Simulation summary

When Al$_3$Ni$_2$Nb (space group #123) is calculated with PBEsol, the atomic volume is 13.2 Å^3/atom.